DFT results

At the r²SCAN level, Y3As2Te (P-3m1) shows a bulk modulus of 75 GPa.

According to r²SCAN, Bi2 Ca1 Tl1 (P4/mmm) has a bulk modulus of 41 GPa.

At the r²SCAN level, La1 Se5 Sr4 (I4/mmm) shows a bulk modulus of 50 GPa.

At the r2SCAN+rVV10 level, silicon monotelluride (Cmc2$_{1}$) shows a bulk modulus of 28 GPa.

According to r²SCAN, Co2 Ge1 In2 O8 (C2/m) has a bulk modulus of 201 GPa.

According to r2SCAN+rVV10, Ba2CuO3 (Immm) has a bulk modulus of 96 GPa.

According to r²SCAN, Pr2GaSe (Cmcm) has a bulk modulus of 68 GPa.

According to r2SCAN+rVV10, ordered AgInTe$_{1.5}$Se$_{0.5}$ (C2) has a bulk modulus of 46 GPa.

According to r2SCAN+rVV10, Pd1 Sc2 (Fd$\bar{3}$m) has a bulk modulus of 98 GPa.

According to r2SCAN+U, Ge2 O7 V2 (C2/c) has a bulk modulus of 100 GPa.

According to r²SCAN, Cu1 Ge4 O12 Tb2 (P$\bar{1}$) has a bulk modulus of 103 GPa.

According to r²SCAN, O6 Pb3 U1 (Pnma) has a bulk modulus of 64 GPa.

According to r²SCAN, Mo1 O6 Sr3 (R$\bar{3}$) has a bulk modulus of 102 GPa.

According to r2SCAN+rVV10, Ge1 O4 Ti1 (Cmmm) has a bulk modulus of 247 GPa.

According to r²SCAN, Ga2 Mn4 Ru3 (P$\bar{1}$) has a bulk modulus of 148 GPa.

At the r²SCAN level, Ba2 O11 P2 Te1 Zn2 (P2$_{1}$/c) shows a bulk modulus of 54 GPa.